Computed values

Formula, Symmetry, System, Theory, Result
InGa2As3, C2221, "Cd substituting for Ga (site 1 of 2), 1 in 8", mTASK, calculated widest gap near the Fermi level 0.899 eV; calculated gap between filled and empty levels 0.000 eV
barium tungsten nitride BaWN3, P1, -, vdW-DF3-opt2, calculated widest gap near the Fermi level 0.922 eV; calculated gap between filled and empty levels 0.922 eV
Cs2AuBi, Cmcm, "P substituting for Bi, 1 in 8", HSE06, calculated widest gap near the Fermi level 1.358 eV; calculated gap between filled and empty levels 1.358 eV
cesium lanthanum telluride CsLaTe2, R-3m, -, DD-r2SCANH, calculated widest gap near the Fermi level 2.970 eV; calculated gap between filled and empty levels 2.970 eV
Mg2HgZnTe4, P-4m2, "Cd substituting for Zn, 1 in 4", HSE06, calculated widest gap near the Fermi level 1.794 eV; calculated gap between filled and empty levels 1.794 eV
lead cadmium tin selenide Pb4Cd3SnSe8, Pm, "neutral vacant Se site (Va_Se) (site 8 of 8), 32-atom simulation cell", DD-r2SCANH, calculated widest gap near the Fermi level 0.737 eV; calculated gap between filled and empty levels 0.737 eV
Mg8C8GeN15, P1, middle pair, HSE06, calculated widest gap near the Fermi level 2.023 eV; calculated gap between filled and empty levels 2.023 eV
lanthanum scandium tantalum oxide La2ScTaO7, Imma, "Cd at the Sc position (Cd_Sc), site fraction 1/4", HSE06, calculated widest gap near the Fermi level 3.805 eV; calculated gap between filled and empty levels 0.795 eV; net spin moment of the cell 1 μB; largest spin moment on one atom 0.306 μB
BeZn3Se4, R3m, "Cl substituting for Se (site 4 of 4), 1 in 16", HSE06, calculated widest gap near the Fermi level 2.314 eV; calculated gap between filled and empty levels 0.000 eV
Bi2WO6, Aea2, -, HSE12, calculated widest gap near the Fermi level 3.889 eV; calculated gap between filled and empty levels 3.889 eV
Cd3S2Te, Cm, "Zn at the Cd position (Zn_Cd) (next to 3 S and 1 Te), site fraction 1/15", HSE06, calculated widest gap near the Fermi level 1.415 eV; calculated gap between filled and empty levels 1.415 eV
Rb2LaBiSe4, P2/m, "Zn substituting for Bi, 1 in 4", M11, calculated widest gap near the Fermi level 5.689 eV; calculated gap between filled and empty levels 5.689 eV; net spin moment of the cell 1 μB; largest spin moment on one atom 0.295 μB